Calculations on the point defect Al_Ga⁰ (site 2 of 3) in Ga₃Al₃PSb₅ (space group Pmm2, orthorhombic) (24-atom cell, chemical potentials of the pure elements) with r²SCAN yield a defect formation enthalpy ΔHf of -0.26 eV.
Calculations on the point defect V_Sr⁰ in Sr₃MgP (space group Pm-3m, cubic) (40-atom cell, chemical potentials of the pure elements) with optB88-vdW yield a defect formation enthalpy ΔHf of 1.91 eV.
With vdW-DF3-opt2, we obtain for a neutral Sc-on-Zn antisite in Sc2HfZn6 (space group P6/mmm) (27-atom cell, from the pure elements) (remark: doubtful: it includes the strain energy of another functional's geometry) a defect formation enthalpy ΔHf of 1.17 eV.
With PET-OMat-S (machine-learned potential), we obtain for the point defect V_Al⁰ (site 1 of 3) in Ti₂Al₅ (space group P-1, triclinic) (Al-rich case, periodic cell with 28 atoms) a defect formation enthalpy ΔHf of 1.45 eV.
Calculations on a neutral Al-on-Sc antisite (next to 8 Al) in Sc4AgAl3 (space group Pmmm) (32-atom cell, from the pure elements) with rMS-RPBEl (remark: doubtful: it includes the strain energy of another functional's geometry) yield a defect formation enthalpy ΔHf of 0.77 eV.
With rVV10, we obtain for the point defect V_Hf⁰ (site 3 of 3) in Hf₃Ta₂S₂Se₈ (space group Cm, monoclinic) (30-atom cell, chemical potentials of the pure elements) (remark: doubtful: it relaxed to a cell whose proportions differ from the given one's by over 8%) a defect formation enthalpy ΔHf of 4.66 eV.
With HSE06, we obtain for the point defect V_Ba⁰ in Ba₂In₇Al (space group P-4m2, tetragonal) (30-atom cell, chemical potentials of the pure elements) (remark: doubtful: it includes the strain energy of another functional's geometry) a defect formation enthalpy ΔHf of 2.99 eV.
With r2SCAN+SOC, we obtain for the point defect V_Al⁰ in Ca₂LaAlN (space group P4/mmm, tetragonal) (30-atom cell, chemical potentials of the pure elements) a defect formation enthalpy ΔHf of 0.82 eV.
Calculations on the point defect Hᵢ⁰ in CsH₄AlO₂F₄ (space group C2/c, monoclinic) (24-atom cell, chemical potentials of the pure elements) with AM05 (remark: doubtful: it includes the strain energy of another functional's geometry) yield a defect formation enthalpy ΔHf of 2.66 eV.
Calculations on the point defect V_Ge⁰ in La₂AuGe (space group P2₁/m, monoclinic) (32-atom cell, chemical potentials of the pure elements) with PBEsol yield a defect formation enthalpy ΔHf of 2.19 eV.
With HSE06, we obtain for the point defect V_O⁰ (site 1 of 2) in hollandite-type KCr₄O₈ (26-atom cell, chemical potentials of the pure elements) (remark: doubtful: it includes the strain energy of another functional's geometry) a defect formation enthalpy ΔHf of 2.38 eV.
Calculations on the point defect V_C⁰ in Si₁₁C (space group P-4m2, tetragonal) (Si-rich case, periodic cell with 48 atoms) with vdW-DF3-opt2 (remark: doubtful: it includes the strain energy of another functional's geometry) yield a defect formation enthalpy ΔHf of 2.00 eV.
Calculations on the point defect V_Te⁰ (next to 6 Ge) in SnGe₃SeTe₃ (space group R3m, rhombohedral) (32-atom cell, chemical potentials of the pure elements) with r²SCAN yield a defect formation enthalpy ΔHf of 2.25 eV.
Calculations on the point defect V_Al⁰ (site 2 of 4) in TiAl₇ (space group C2/m, monoclinic) (Al-rich case, periodic cell with 32 atoms) with SevenNet-l3i5 (machine-learned potential) yield a defect formation enthalpy ΔHf of 0.53 eV.
With r2SCAN+rVV10, we obtain for a neutral As vacancy in Pd3As (space group P1) (32-atom cell, Pd-rich) (remark: doubtful: it includes the strain energy of another functional's geometry) a defect formation enthalpy ΔHf of 1.07 eV.
Calculations on the point defect V_Ti⁰ (12-fold site) in Ti₃B₂ (space group P4/mbm, tetragonal) (B-rich case, periodic cell with 30 atoms) with HSE06 (remark: doubtful: it includes the strain energy of another functional's geometry) yield a defect formation enthalpy ΔHf of 0.71 eV.
With PBEsol, we obtain for the point defect Mg_Sn⁰ in Mg₃Zn₂Sn (space group P4/mmm, tetragonal) (54-atom cell, chemical potentials of the pure elements) (remark: doubtful) a defect formation enthalpy ΔHf of 0.30 eV.
With PBEsol, we obtain for the point defect V_La⁰ (site 4 of 5) in La₁₂AgAl₃ (space group P4/mmm, tetragonal) (32-atom cell, chemical potentials of the pure elements) (remark: doubtful: the cell's symmetry or starting geometry may have kept it from a lower structure) a defect formation enthalpy ΔHf of 0.93 eV.
Calculations on a neutral Cr vacancy (6-fold site) in Cr3GaC2 (space group P63/mmc) (48-atom cell, from the pure elements) with r2SCAN+rVV10 yield a defect formation enthalpy ΔHf of 2.81 eV.
Calculations on a neutral La vacancy (site 3 of 5) in La12Y3Sc (space group P4/mmm) (32-atom cell, from the pure elements) with r²SCAN yield a defect formation enthalpy ΔHf of 1.74 eV.
Calculations on the point defect V_W⁰ (5-fold site) in W₂CrTeO₁₂ (space group P1, triclinic) (32-atom cell, chemical potentials of the pure elements) with r2SCAN+rVV10 (remark: doubtful: it includes the strain energy of another functional's geometry) yield a defect formation enthalpy ΔHf of 17.61 eV.
With PBEsol, we obtain for a neutral Sn vacancy in Sn2Ge3Si3 (space group Amm2) (32-atom cell, from the pure elements) a defect formation enthalpy ΔHf of 1.84 eV.
Calculations on a neutral F vacancy (site 1 of 2) in KBaVF6 (space group P3m1) (27-atom cell, from the pure elements) with r²SCAN yield a defect formation enthalpy ΔHf of 5.60 eV.
With PBEsol, we obtain for a neutral Al-on-C antisite (next to 6 Nb) in TiNb5Al2C4 (space group P-3m1) (48-atom cell, from the pure elements) a defect formation enthalpy ΔHf of 5.61 eV.
With HSE06, we obtain for the point defect V_N⁰ (5-fold site) in ScHf₆N₈ (space group Fm-3m, cubic) (60-atom cell, chemical potentials of the pure elements) (remark: doubtful: it includes the strain energy of another functional's geometry) a defect formation enthalpy ΔHf of 3.36 eV.
Calculations on the point defect In_Ti⁰ (next to 2 Hf, 4 In and 6 Ti) in Hf₂Ti₄In₃ (space group C2/m, monoclinic) (27-atom cell, chemical potentials of the pure elements) with r2SCAN+SOC (remark: doubtful: it includes the strain energy of another functional's geometry) yield a defect formation enthalpy ΔHf of -0.11 eV.
Calculations on a neutral Se vacancy (site 2 of 2) in AgSe2O5 (space group P-1) (32-atom cell, from the pure elements) with HSE06+D3(BJ) (remark: doubtful: it includes the strain energy of another functional's geometry) yield a defect formation enthalpy ΔHf of 3.54 eV.
Calculations on a neutral O vacancy (site 2 of 9) in YZr4O9 (space group P1) (28-atom cell, from the pure elements) with HSE06 (remark: doubtful: it includes the strain energy of another functional's geometry) yield a defect formation enthalpy ΔHf of 5.07 eV.
With PET-OMat-S (machine-learned potential), we obtain for the point defect Sb_P⁰ (site 3 of 4) in In₈P₄As₃Sb (space group P3m1, trigonal) (48-atom cell, chemical potentials of the pure elements) a defect formation enthalpy ΔHf of 0.30 eV.
Calculations on the point defect Oᵢ⁰ in Cs₂LiRhCl₆ (space group P-3m1, trigonal) (30-atom cell, chemical potentials of the pure elements) with HSE06 yield a defect formation enthalpy ΔHf of 0.82 eV.
Calculations on the point defect Sn_Ge⁰ (site 1 of 2) in HfSnGe₂O₈ (space group Imm2, orthorhombic) (36-atom cell, chemical potentials of the pure elements) with MS-PBEl (remark: doubtful: it includes the strain energy of another functional's geometry) yield a defect formation enthalpy ΔHf of 0.18 eV.
Calculations on a neutral B interstitial in Rh8Pd (space group I4/mmm) (27-atom cell, Rh-rich) with PBEsol yield a defect formation enthalpy ΔHf of -0.11 eV.